With DFT-r2SCAN, we obtain for CuAl7 (space group Pmmm, No. 47) (at the lattice parameters of AgAl7) a mean distance to the closest neighbouring atom of 2.766 angstrom and an average nearest-neighbor distance at the 12-coordinate Cu site of 2.793 angstrom.
With DFT-PBEsol, we obtain for HfZrCSe (space group R3m, No. 160) (at the lattice parameters of HfZrCS) a mean distance to the closest neighbouring atom of 2.359 angstrom and an average nearest-neighbor distance at the 6-coordinate Se site of 2.672 angstrom.
Calculations on ScNaSSe (space group R3m, No. 160) (at the lattice parameters of ScAgSSe) with DFT-HSE06 yield a mean distance to the closest neighbouring atom of 2.577 angstrom and an average nearest-neighbor distance at the 4-coordinate Na site of 2.716 angstrom.
Calculations on YSAt (space group P21/m) (on the lattice of BiSAt) with DFT-r2SCAN yield a mean distance to the closest neighbouring atom of 2.857 angstrom and an average nearest-neighbor distance at the 3-coordinate Y site of 2.644 angstrom.
Calculations on LaNiZn (space group P4/nmm) (on the lattice of LaNiAl) with DFT-PBEsol yield a mean distance to the closest neighbouring atom of 2.625 angstrom and an average nearest-neighbor distance at the 4-coordinate Zn site of 2.519 angstrom.
With DFT-HSE06, we obtain for Ag3Tl2BiO6 (space group C2/m, No. 12) ((100)-plane biaxial strain: +1.6%, cell clamped out of plane) a mean distance to the closest neighbouring atom of 2.160 angstrom, a minimum first-shell distance around Tl of 2.297 angstrom and a maximum distance from Tl to its first-shell neighbors of 2.316 angstrom.
With DFT-r2SCAN, we obtain for In2GaAlP4 (space group Pmm2) (on the lattice of In2GaAlAs4) a mean distance to the closest neighbouring atom of 2.531 angstrom and an average nearest-neighbor distance at the 4-coordinate P site of 2.552 angstrom.
With DFT-r2SCAN, we obtain for Ag2ScInS4 (space group I-4, No. 82) (under +2.4% shear between [001] and [100]) a mean distance to the closest neighbouring atom of 2.481 angstrom, a minimum first-shell distance around In of 2.470 angstrom and a maximum distance from In to its first-shell neighbors of 2.475 angstrom.